DFT results

crystal & symmetry & case & theory & remark & result \\
\hline
Ba$_2$IrCuO$_6$ (barium iridium copper oxide) & I4/m & +1% biaxial strain in the (100) plane & DFT-PBEsol & doubtful & density of states within about 0.2 eV of the Fermi energy 0.628 states/eV per atom; largest single-site spin moment (m$_{max}$) 1.201 μ_B; strain-induced change in total energy -5.267 meV atom⁻¹ \\
FeRhNi4 & Amm2 & - & mBEEF & - & density of states within about 0.2 eV of the Fermi energy 0.564 states/eV per atom; spin polarization ratio near the Fermi energy -56.14 %; largest single-site spin moment (m$_{max}$) 3.151 μ_B \\
Zr3IrCoNiAl3 & P-6 & +1.2% biaxial strain in the (0001) plane & BLYP & - & density of states within about 0.2 eV of the Fermi energy 0.519 states/eV per atom \\
PbSnS$_3$ (lead tin sulfide) & Pm$\bar{3}$m & at 12 GPa & vdW-DF-cx & - & density of states within about 0.2 eV of the Fermi energy 0.318 states/eV per atom; Hill-averaged shear modulus G$_H$ 44.10 GPa; E$_{Hill}$ 116.7 GPa; elastic constant C$_{11}$ 219.2 GPa; elastic constant C$_{12}$ 55.81 GPa; elastic constant C$_{44}$ 28.43 GPa \\
RuAl3 & P63/mmc & - & DFT-r2SCAN & - & density of states within about 0.2 eV of the Fermi energy 0.246 states/eV per atom; Hill-averaged shear modulus G$_H$ 83.53 GPa; E$_{Hill}$ 211.9 GPa; elastic constant C$_{11}$ 294.4 GPa; elastic constant C$_{12}$ 136.2 GPa; elastic constant C$_{13}$ 51.62 GPa \\
intermetallic CeReIn$_5$ & P4/mmm & - & DFT-PBEsol & doubtful & density of states within about 0.2 eV of the Fermi energy 1.198 states/eV per atom; spin polarization ratio near the Fermi energy 40.14 %; largest single-site spin moment (m$_{max}$) 0.539 μ_B \\
intermetallic CaAu$_5$Ga$_2$ & Immm & on the lattice of CaAu5Si2 & DFT-PBEsol & - & density of states within about 0.2 eV of the Fermi energy 0.427 states/eV per atom \\
intermetallic UCo$_2$ & Fd$\bar{3}$m & - & optPBE-vdW & - & density of states within about 0.2 eV of the Fermi energy 1.423 states/eV per atom; spin polarization ratio near the Fermi energy 24.02 %; largest single-site spin moment (m$_{max}$) 0.844 μ_B \\
La$_3$ZnN (lanthanum zinc nitride) & P4/mmm & - & DFT (LDA) & - & density of states within about 0.2 eV of the Fermi energy 0.870 states/eV per atom \\
intermetallic Ta$_3$Pd$_2$PtIn$_3$ & P$\bar{6}$2m & - & r2SCAN+rVV10 & - & density of states within about 0.2 eV of the Fermi energy 0.614 states/eV per atom \\
BaPdBN & P4/nmm & on the lattice of CaPdBN & DFT-r2SCAN & - & density of states within about 0.2 eV of the Fermi energy 0.168 states/eV per atom \\
intermetallic TiMo$_2$ & Fd$\bar{3}$m & - & vdW-DF-C09 & - & density of states within about 0.2 eV of the Fermi energy 0.576 states/eV per atom \\